crystal & space group & case & functional & remark & energy of substitution [eV] \\
\hline
tetragonal BaLa$_2$PdO$_5$ & P4/mbm & In at the Pd position, 1/4 substitution & DFT (PBEsol) & - & 1.3 \\
tetragonal Mg$_4$La$_5$Ag & P4/mmm & Li at the Ag position, 1/4 substitution & hybrid DFT (HSE06) & - & 0.7 \\
Mo2SSe2Te & - & O substituting for S in a sheet, 1 in 6 & DFT (PBEsol) & - & -1.1 \\
tetragonal Pt$_3$Al & P4/mbm & Hf at the Al position, 1/8 substitution & rev-vdW-DF2 & doubtful: it includes the strain energy of another functional's geometry & -1.5 \\
tetragonal CsCaHF$_2$ & P4/mmm & Bi at the Ca position, 1/6 substitution & DFT (PBEsol) & - & 6.2 \\
rhombohedral FeGa & R$\bar{3}$m & Cu at the Fe position (site 1 of 3), 1/13 substitution & DFT (r2SCAN) & - & 0.7 \\
VRh3 & Pm-3m & Cu substituting for V, 1 in 8 & WC & doubtful: it includes the strain energy of another functional's geometry & 1.8 \\
orthorhombic Nb$_2$CN & Cmc2$_1$ & As at the N position, 1/8 substitution & hybrid DFT (HSE06) & - & 3.8 \\
tetragonal Ti$_6$MoFe & I4/mmm & W at the Mo position, 1/4 substitution & MS0 & doubtful: it includes the strain energy of another functional's geometry & 0.4 \\
tetragonal Cu$_2$InGaSe$_4$ & I$\bar{4}$2m & Cd at the Ga position, 1/4 substitution & hybrid DFT (HSE06) & doubtful: it includes the strain energy of another functional's geometry & 1.1 \\
tetragonal VPd$_2$Ag & P4/mmm & Cu at the Pd position, 1/16 substitution & r2SCAN+SOC & - & 0.6 \\
wolframite-type magnesium molybdate & - & Ti at the Mo position, 1/4 substitution & hybrid DFT (HSE06) & doubtful: it includes the strain energy of another functional's geometry & 1.0 \\